At the DFT (r2SCAN) level, ZrTaC$_2$ (space group No. 123) shows a reflectance at 450 nm of 34 %, a reflectance at 550 nm of 26 %, a reflectance at 633 nm of 27 % and a reflectance at 650 nm of 28 %.
At the DFT (r2SCAN) level, Ru$_3$Pt (space group No. 187) shows a reflectance at 450 nm of 73 %, a reflectance at 550 nm of 71 %, a reflectance at 633 nm of 71 % and a reflectance at 650 nm of 72 %.
According to DFT (r2SCAN), Mg$_5$ZrRh$_6$ (space group No. 65) has a reflectance at 450 nm of 51 %, a reflectance at 550 nm of 54 %, a reflectance at 633 nm of 55 % and a reflectance at 650 nm of 55 %.
At the DFT (r2SCAN) level, LaRh$_3$Sn$_2$ (space group No. 183) shows a reflectance at 450 nm of 42 %, a reflectance at 550 nm of 48 %, a reflectance at 633 nm of 57 % and a reflectance at 650 nm of 58 %.
At the DFT (r2SCAN) level, CaAu$_3$Sn$_2$ (space group No. 12) shows a reflectance at 450 nm of 58 %, a reflectance at 550 nm of 62 %, a reflectance at 633 nm of 66 % and a reflectance at 650 nm of 66 %.
At the DFT (r2SCAN) level, Hf$_3$Au$_4$Si$_2$ (space group No. 189) shows a reflectance at 450 nm of 56 %, a reflectance at 550 nm of 49 %, a reflectance at 633 nm of 48 % and a reflectance at 650 nm of 48 %.
At the DFT (r2SCAN) level, Zn$_5$Ga$_6$Al (space group No. 12) shows a reflectance at 450 nm of 85 %, a reflectance at 550 nm of 80 %, a reflectance at 633 nm of 76 % and a reflectance at 650 nm of 76 %.
According to DFT (r2SCAN), NbFe$_4$Ag (space group No. 216) has a reflectance at 450 nm of 49 %, a reflectance at 550 nm of 60 %, a reflectance at 633 nm of 58 % and a reflectance at 650 nm of 58 %.
According to DFT (r2SCAN), Pd$_4$Pt$_3$Zn$_2$ (space group No. 12) has a reflectance at 450 nm of 62 %, a reflectance at 550 nm of 68 %, a reflectance at 633 nm of 70 % and a reflectance at 650 nm of 71 %.
According to r2SCAN+rVV10, K$_2$InTe$_2$ (space group No. 36) has a reflectance at 450 nm of 25 %, a reflectance at 550 nm of 22 %, a reflectance at 633 nm of 22 % and a reflectance at 650 nm of 22 %.
At the DFT (r2SCAN) level, BeAlB (space group F-43m) shows a reflectance at 450 nm of 39 %, a reflectance at 550 nm of 35 %, a reflectance at 633 nm of 33 % and a reflectance at 650 nm of 33 %.
According to DFT (r2SCAN), MnFeZnGa (space group No. 119) has a reflectance at 450 nm of 51 %, a reflectance at 550 nm of 52 %, a reflectance at 633 nm of 52 % and a reflectance at 650 nm of 53 %.
According to DFT (r2SCAN), YInGa$_2$ (space group No. 123) has a reflectance at 450 nm of 69 %, a reflectance at 550 nm of 71 %, a reflectance at 633 nm of 70 % and a reflectance at 650 nm of 70 %.
At the DFT (r2SCAN) level, ordered ScHf$_{0.5}$Ti$_{0.5}$P$_2$ (space group No. 10) shows a reflectance at 450 nm of 38 %, a reflectance at 550 nm of 38 %, a reflectance at 633 nm of 38 % and a reflectance at 650 nm of 38 %.
At the DFT (r2SCAN) level, Ca$_3$CuGa$_3$Si$_2$ (space group No. 189) shows a reflectance at 450 nm of 57 %, a reflectance at 550 nm of 64 %, a reflectance at 633 nm of 60 % and a reflectance at 650 nm of 58 %.
At the DFT (r2SCAN) level, NbPt$_{12}$In$_3$ (space group No. 123) shows a reflectance at 450 nm of 59 %, a reflectance at 550 nm of 65 %, a reflectance at 633 nm of 64 % and a reflectance at 650 nm of 64 %.
At the r2SCAN+rVV10 level, Sr$_2$Ag$_2$BiSb (space group No. 187) shows a reflectance at 450 nm of 57 %, a reflectance at 550 nm of 56 %, a reflectance at 633 nm of 46 % and a reflectance at 650 nm of 44 %.
At the DFT (r2SCAN) level, TaNb3Se2 (space group C2/m) shows a reflectance at 450 nm of 49 %, a reflectance at 550 nm of 51 %, a reflectance at 633 nm of 53 % and a reflectance at 650 nm of 53 %.
At the DFT (r2SCAN) level, AuInGa (space group No. 129) shows a reflectance at 450 nm of 79 %, a reflectance at 550 nm of 70 %, a reflectance at 633 nm of 62 % and a reflectance at 650 nm of 61 %.
At the DFT (r2SCAN) level, BaPt$_2$In$_2$ (space group No. 139) shows a reflectance at 450 nm of 41 %, a reflectance at 550 nm of 61 %, a reflectance at 633 nm of 68 % and a reflectance at 650 nm of 69 %.
According to DFT (r2SCAN), TiMnB (space group No. 189) has a reflectance at 450 nm of 49 %, a reflectance at 550 nm of 47 %, a reflectance at 633 nm of 55 % and a reflectance at 650 nm of 55 %.
According to DFT (r2SCAN), CaNiGe$_3$ (space group No. 107) has a reflectance at 450 nm of 58 %, a reflectance at 550 nm of 56 %, a reflectance at 633 nm of 54 % and a reflectance at 650 nm of 53 %.
According to DFT (r2SCAN), CaAg2Au4Ga (space group R-3m) has a reflectance at 450 nm of 73 %, a reflectance at 550 nm of 72 %, a reflectance at 633 nm of 73 % and a reflectance at 650 nm of 73 %.
At the DFT (r2SCAN) level, Ta$_2$MoMn (space group No. 51) shows a reflectance at 450 nm of 57 %, a reflectance at 550 nm of 58 %, a reflectance at 633 nm of 56 % and a reflectance at 650 nm of 56 %.
According to DFT (r2SCAN), Ba$_3$Zn$_4$Ge$_4$ (space group No. 71) has a reflectance at 450 nm of 50 %, a reflectance at 550 nm of 50 %, a reflectance at 633 nm of 48 % and a reflectance at 650 nm of 47 %.
According to DFT (r2SCAN), Sc$_6$ZnBi$_2$ (space group No. 189) has a reflectance at 450 nm of 38 %, a reflectance at 550 nm of 40 %, a reflectance at 633 nm of 45 % and a reflectance at 650 nm of 45 %.
According to DFT (r2SCAN), MnCoGe (space group No. 189) has a reflectance at 450 nm of 57 %, a reflectance at 550 nm of 58 %, a reflectance at 633 nm of 55 % and a reflectance at 650 nm of 55 %.
According to DFT (r2SCAN), NbCu$_3$Zn$_2$ (space group No. 123) has a reflectance at 450 nm of 48 %, a reflectance at 550 nm of 38 %, a reflectance at 633 nm of 67 % and a reflectance at 650 nm of 70 %.
According to DFT (r2SCAN), NbWB (space group Cmcm) has a reflectance at 450 nm of 49 %, a reflectance at 550 nm of 54 %, a reflectance at 633 nm of 54 % and a reflectance at 650 nm of 55 %.
According to DFT (r2SCAN), Ti$_3$PtN (space group No. 63) has a reflectance at 450 nm of 47 %, a reflectance at 550 nm of 55 %, a reflectance at 633 nm of 56 % and a reflectance at 650 nm of 56 %.
At the DFT (r2SCAN) level, Zr$_3$Ni$_2$RhGa$_3$ (space group No. 189) shows a reflectance at 450 nm of 52 %, a reflectance at 550 nm of 55 %, a reflectance at 633 nm of 50 % and a reflectance at 650 nm of 49 %.
According to DFT (r2SCAN), Ni2PtZn4 (space group I4/mmm) has a reflectance at 450 nm of 47 %, a reflectance at 550 nm of 61 %, a reflectance at 633 nm of 69 % and a reflectance at 650 nm of 70 %.